Task: estimate the r2SCAN + SOC result for KFrTe$_{5}$ [Cm, No. 8].
Answer: spin splitting ΔE$_{VB}$ 1 meV, valence-band spin-splitting strength α$_{v}$ 0.13 eV Å and CB spin splitting 49 meV

Task: estimate the r2SCAN + SOC result for Ni$_{3}$Rb$_{2}$S$_{4}$ [P6$_{3}$/mmc, No. 194].
Answer: spin splitting ΔE$_{VB}$ 0.00 meV, valence-band spin-splitting strength α$_{v}$ 0.00 eV Å, CB spin splitting 0.00 meV and spin-splitting parameter α of the conduction band 0.00 eV Å

Q: What does r2SCAN + SOC give for PdBaCl$_{6}$ [C2/c, No. 15]?
A: The spin splitting ΔE$_{VB}$ is 0.00 meV, the valence-band spin-splitting strength α$_{v}$ is 0.00 eV Å, the CB spin splitting is 0.00 meV and the spin-splitting parameter α of the conduction band is 0.00 eV Å.

Task: estimate the r2SCAN + SOC result for Na3Pa2NbN6 [C2/m].
Answer: spin splitting ΔE$_{VB}$ 0.00 meV, valence-band spin-splitting strength α$_{v}$ 0.00 eV Å, CB spin splitting 0.00 meV and spin-splitting parameter α of the conduction band 0.00 eV Å

Q: What does r2SCAN + SOC give for KBN$_{2}$H$_{6}$ [P2$_{1}$, No. 4]?
A: The spin splitting ΔE$_{VB}$ is 1 meV and the CB spin splitting is 0.00 meV.

Task: estimate the r2SCAN + SOC result for C$_{4}$H$_{9}$N [P2$_{1}$/c, No. 14].
Answer: spin splitting ΔE$_{VB}$ 0.00 meV, valence-band spin-splitting strength α$_{v}$ 0.00 eV Å, CB spin splitting 0.00 meV and spin-splitting parameter α of the conduction band 0.00 eV Å

Task: estimate the r2SCAN + SOC result for TiLa$_{2}$SrN$_{4}$ [Cmcm, No. 63].
Answer: spin splitting ΔE$_{VB}$ 0.00 meV, valence-band spin-splitting strength α$_{v}$ 0.00 eV Å, CB spin splitting 0.00 meV and spin-splitting parameter α of the conduction band 0.00 eV Å

Task: estimate the r2SCAN + SOC result for ZrSrGe$_{2}$O$_{7}$ [C2, No. 5].
Answer: spin splitting ΔE$_{VB}$ 0.00 meV and CB spin splitting 0.00 meV

Task: estimate the r2SCAN + SOC result for Hf2Ir2BiSb [Pm, no. 6].
Answer: spin splitting ΔE$_{VB}$ 15 meV, valence-band spin-splitting strength α$_{v}$ 0.20 eV Å, CB spin splitting 0.00 meV and spin-splitting parameter α of the conduction band 0.06 eV Å

Q: What does r2SCAN + SOC give for ZrAgYS$_{4}$ [Imma, No. 74]?
A: The spin splitting ΔE$_{VB}$ is 0.00 meV, the valence-band spin-splitting strength α$_{v}$ is 0.00 eV Å, the CB spin splitting is 0.00 meV and the spin-splitting parameter α of the conduction band is 0.00 eV Å.

Task: estimate the r2SCAN + SOC result for PbTlAsF$_{6}$ [P3, No. 143].
Answer: spin splitting ΔE$_{VB}$ 6 meV, valence-band spin-splitting strength α$_{v}$ 0.06 eV Å and CB spin splitting 36 meV

Q: What does r2SCAN + SOC give for CoCuO$_{2}$ delafossite?
A: The spin splitting ΔE$_{VB}$ is 0.00 meV, the valence-band spin-splitting strength α$_{v}$ is 0.00 eV Å, the CB spin splitting is 0.00 meV and the spin-splitting parameter α of the conduction band is 0.00 eV Å.

Q: What does r2SCAN + SOC give for CdYIO$_{6}$ [P$\bar{3}$1c, No. 163]?
A: The spin splitting ΔE$_{VB}$ is 0.00 meV, the valence-band spin-splitting strength α$_{v}$ is 0.00 eV Å, the CB spin splitting is 0.00 meV and the spin-splitting parameter α of the conduction band is 0.00 eV Å.

Task: estimate the r2SCAN + SOC result for Na2CdBr2Cl2 [Cmmm].
Answer: spin splitting ΔE$_{VB}$ 0.00 meV, valence-band spin-splitting strength α$_{v}$ 0.00 eV Å, CB spin splitting 0.00 meV and spin-splitting parameter α of the conduction band 0.00 eV Å

Task: estimate the r2SCAN + SOC result for WLa$_{2}$O$_{6}$ [C2/c, No. 15].
Answer: spin splitting ΔE$_{VB}$ 0.00 meV, valence-band spin-splitting strength α$_{v}$ 0.00 eV Å, CB spin splitting 0.00 meV and spin-splitting parameter α of the conduction band 0.00 eV Å

Q: What does r2SCAN + SOC give for C$_{30}$H$_{28}$N$_{2}$NiS$_{4}$ [P$\bar{1}$, No. 2]?
A: The spin splitting ΔE$_{VB}$ is 0.00 meV, the valence-band spin-splitting strength α$_{v}$ is 0.00 eV Å, the CB spin splitting is 0.00 meV and the spin-splitting parameter α of the conduction band is 0.00 eV Å.

Q: What does r2SCAN + SOC give for C28H32O4S2 [P-1]?
A: The spin splitting ΔE$_{VB}$ is 0.00 meV, the valence-band spin-splitting strength α$_{v}$ is 0.00 eV Å, the CB spin splitting is 0.00 meV and the spin-splitting parameter α of the conduction band is 0.00 eV Å.

Q: What does r2SCAN + SOC give for Bi2(SO4)3 [R-3c]?
A: The spin splitting ΔE$_{VB}$ is 0.00 meV, the valence-band spin-splitting strength α$_{v}$ is 0.00 eV Å, the CB spin splitting is 0.00 meV and the spin-splitting parameter α of the conduction band is 0.00 eV Å.

Task: estimate the r2SCAN + SOC result for ordered K$_{0.25}$Li$_{0.75}$BO$_{2}$ [R$\bar{3}$, No. 148].
Answer: spin splitting ΔE$_{VB}$ 0.00 meV, valence-band spin-splitting strength α$_{v}$ 0.00 eV Å, CB spin splitting 0.00 meV and spin-splitting parameter α of the conduction band 0.00 eV Å

Q: What does r2SCAN + SOC give for Cs2Se2O5 [Cm]?
A: The spin splitting ΔE$_{VB}$ is 0.00 meV and the CB spin splitting is 12 meV.

Task: estimate the r2SCAN + SOC result for Ga2AlTe3 [C2/m].
Answer: spin splitting ΔE$_{VB}$ 0.00 meV, valence-band spin-splitting strength α$_{v}$ 0.00 eV Å, CB spin splitting 0.00 meV and spin-splitting parameter α of the conduction band 0.00 eV Å

Q: What does r2SCAN + SOC give for Hf$_{2}$ON$_{2}$ [P1, No. 1]?
A: The spin splitting ΔE$_{VB}$ is 16 meV and the CB spin splitting is 0.00 meV.

Q: What does r2SCAN + SOC give for SnCd$_{2}$Cs$_{3}$Cl$_{9}$ [P$\bar{3}$m1, No. 164]?
A: The spin splitting ΔE$_{VB}$ is 0.00 meV, the valence-band spin-splitting strength α$_{v}$ is 0.00 eV Å, the CB spin splitting is 0.00 meV and the spin-splitting parameter α of the conduction band is 0.00 eV Å.

Q: What does r2SCAN + SOC give for Tl$_{2}$H$_{2}$Te [R$\bar{3}$m, No. 166]?
A: The spin splitting ΔE$_{VB}$ is 0.00 meV, the valence-band spin-splitting strength α$_{v}$ is 0.00 eV Å, the CB spin splitting is 0.00 meV and the spin-splitting parameter α of the conduction band is 0.00 eV Å.

Q: What does r2SCAN + SOC give for C$_{8}$H$_{8}$OS$_{2}$ [P2$_{1}$, No. 4]?
A: The spin splitting ΔE$_{VB}$ is 0.00 meV and the CB spin splitting is 0.00 meV.

Q: What does r2SCAN + SOC give for La$_{4}$K$_{5}$Si$_{4}$O$_{16}$F [I$\bar{4}$, No. 82]?
A: The spin splitting ΔE$_{VB}$ is 0.00 meV, the CB spin splitting is 14 meV and the spin-splitting parameter α of the conduction band is 0.07 eV Å.

Task: estimate the r2SCAN + SOC result for LaAg$_{2}$LiCl$_{6}$ [R3, No. 146].
Answer: spin splitting ΔE$_{VB}$ 10 meV, valence-band spin-splitting strength α$_{v}$ 0.12 eV Å and CB spin splitting 0.00 meV

Q: What does r2SCAN + SOC give for chalcopyrite ZnSiN$_{2}$?
A: The spin splitting ΔE$_{VB}$ is 7 meV and the CB spin splitting is 0.00 meV.

Task: estimate the r2SCAN + SOC result for InBiCaCl$_{6}$ [P$\bar{3}$1c, No. 163].
Answer: spin splitting ΔE$_{VB}$ 0.00 meV, valence-band spin-splitting strength α$_{v}$ 0.00 eV Å, CB spin splitting 0.00 meV and spin-splitting parameter α of the conduction band 0.00 eV Å

Task: estimate the r2SCAN + SOC result for Ba3Ga2N4 [C2/c].
Answer: spin splitting ΔE$_{VB}$ 0.00 meV, valence-band spin-splitting strength α$_{v}$ 0.00 eV Å, CB spin splitting 0.00 meV and spin-splitting parameter α of the conduction band 0.00 eV Å

Q: What does r2SCAN + SOC give for LiC$_{4}$PN$_{4}$F$_{2}$ [Pbcm, No. 57]?
A: The spin splitting ΔE$_{VB}$ is 0.00 meV, the valence-band spin-splitting strength α$_{v}$ is 0.00 eV Å, the CB spin splitting is 0.00 meV and the spin-splitting parameter α of the conduction band is 0.00 eV Å.

Task: estimate the r2SCAN + SOC result for C$_{22}$H$_{24}$Cd$_{2}$N$_{10}$O$_{12}$S$_{2}$ [P$\bar{1}$, No. 2].
Answer: spin splitting ΔE$_{VB}$ 0.00 meV, valence-band spin-splitting strength α$_{v}$ 0.00 eV Å, CB spin splitting 0.00 meV and spin-splitting parameter α of the conduction band 0.00 eV Å